DFT results

With RPBE, we obtain for a single Ge atom adsorbed on Ti(0001) (remark: not checked against measurements) an adatom adsorption energy, E_ads = E(slab+atom) − E(slab) − E(atom) of -4.248 eV.
Calculations on an isolated Zn atom on a single WS₂ layer with DFT (PBEsol) (remark: the same calculation in r2SCAN+rVV10 missed its lab check on metal adatoms) yield an adatom adsorption energy, E_ads = E(slab+atom) − E(slab) − E(atom) of -0.119 eV.
Calculations on a single copper adatom on Al(111) whose surface layer is a quarter Ga with r2SCAN+rVV10 (remark: this method missed its lab check on metal adatoms; the adatom is metastable, as it's lower once it enters or rearranges the surface; the added element's arrangement is assumed) yield an adatom adsorption energy, E_ads = E(slab+atom) − E(slab) − E(atom) of -3.100 eV.
With RPBE, we obtain for a single N atom adsorbed on Ir(100) (remark: not checked against measurements) an adatom adsorption energy, E_ads = E(slab+atom) − E(slab) − E(atom) of -4.868 eV.
With RPBE, we obtain for one W adatom on 0.25 ML S/Cu(100) (remark: the same calculation in r2SCAN+rVV10 missed its lab check on metal adatoms; the adatom is metastable, as it's lower once it enters or rearranges the surface; the added element's arrangement is assumed) an adatom adsorption energy, E_ads = E(slab+atom) − E(slab) − E(atom) of -4.559 eV.
Calculations on a single In atom adsorbed on Au(111) with r2SCAN+rVV10 (remark: this method missed its lab check on metal adatoms) yield an adatom adsorption energy, E_ads = E(slab+atom) − E(slab) − E(atom) of -2.970 eV.
With RPBE, we obtain for a single O adatom on bare WC(0001), ending in W (remark: not checked against measurements) an adatom adsorption energy, E_ads = E(slab+atom) − E(slab) − E(atom) of -7.129 eV.
With r2SCAN+rVV10, we obtain for one cobalt adatom on a 1×1 commensurate ruthenium overlayer two atomic layers thick on Rh(111) (remark: this method missed its lab check on metal adatoms; the slab's magnetism may be an artefact; the added element's arrangement is assumed) an adatom adsorption energy, E_ads = E(slab+atom) − E(slab) − E(atom) of -3.888 eV.
With RPBE, we obtain for a single F atom adsorbed on V(110) (remark: not checked against measurements; the program warned about an electronic state; the slab's magnetism may be an artefact) an adatom adsorption energy, E_ads = E(slab+atom) − E(slab) − E(atom) of -5.554 eV.
Calculations on a single Bi atom adsorbed on Pd(111) with RPBE (remark: the same calculation in r2SCAN+rVV10 missed its lab check on metal adatoms; the slab's magnetism may be an artefact) yield an adatom adsorption energy, E_ads = E(slab+atom) − E(slab) − E(atom) of -3.598 eV.
Calculations on a single V adatom on fully H-passivated 4H-SiC(0001), one H on every outermost Si atom with HSE06+D3(BJ)//r2SCAN+rVV10 (remark: the same calculation in r2SCAN+rVV10 missed its lab check on metal adatoms) yield an adatom adsorption energy, E_ads = E(slab+atom) − E(slab) − E(atom) of -1.030 eV.
With DFT (PBEsol), we obtain for a single Ni adatom on F-terminated Si(111) (one F per surface Si atom) (remark: the same calculation in r2SCAN+rVV10 missed its lab check on metal adatoms; it lies within the top layers, so is no ordinary adatom; an idealized termination) an adatom adsorption energy, E_ads = E(slab+atom) − E(slab) − E(atom) of -4.990 eV.